DFT results

initially bare 4H-SiC(11$\bar{2}$0) after adsorption of 3.7 Br per nm², 1.07 nm² cell
functional: HSE06//r2SCAN+rVV10
remark: r2SCAN+rVV10 missed its lab check on level shifts
highest occupied level of the slab's upper half (relative to vacuum): -6.46 eV
lowest unoccupied level of the slab's upper half (relative to vacuum): -4.92 eV

initially bare GaN(10-10), after replacing 2 N by 3 O at 3.0 places per nm², 0.99 nm² cell
functional: HSE06//r2SCAN+rVV10
highest occupied level of the slab's upper half (relative to vacuum): -7.84 eV
lowest unoccupied level of the slab's upper half (relative to vacuum): -5.04 eV

α-quartz SiO2(10-10) with 7.6 vicinal silanols per nm², after adsorbing 1.5 HCl per nm², 1.31 nm² cell
functional: r2SCAN+rVV10
highest occupied level of the slab's upper half (relative to vacuum): -8.28 eV
lowest unoccupied level of the slab's upper half (relative to vacuum): -1.59 eV

a rearranged form of bare β-Si3N4(0001), after adsorbing 1.3 HF per nm², 1.50 nm² cell
functional: HSE06//r2SCAN+rVV10
highest occupied level of the slab's upper half (relative to vacuum): -6.66 eV
lowest unoccupied level of the slab's upper half (relative to vacuum): -2.52 eV

fluorinated m-ZrO$_{2}$(001) (7.5 bridging F nm⁻²) after exchange of 3.7 O nm⁻² for 2 F apiece, 1.07 nm² cell
functional: r2SCAN+rVV10
highest occupied level of the slab's upper half (relative to vacuum): -9.68 eV
lowest unoccupied level of the slab's upper half (relative to vacuum): -5.10 eV

Ge(100)-(2×1), with one OH and one H on each dimer, and every OH on the same side of the row, after replacing 3.1 OH per nm² by F, 1.28 nm² cell
functional: HSE06//r2SCAN+rVV10
remark: r2SCAN+rVV10 missed its lab check on level shifts
highest occupied level of the slab's upper half (relative to vacuum): -6.30 eV
lowest unoccupied level of the slab's upper half (relative to vacuum): -4.53 eV

rearranged form of fluorinated α-Al2O3(1-102), with terminal F and bridging F, after adsorbing 4.9 HF per nm², 1.22 nm² cell
functional: HSE06//r2SCAN+rVV10
remark: a rebuilt layer, which a real surface needn't reach
highest occupied level of the slab's upper half (relative to vacuum): -9.40 eV
lowest unoccupied level of the slab's upper half (relative to vacuum): -1.81 eV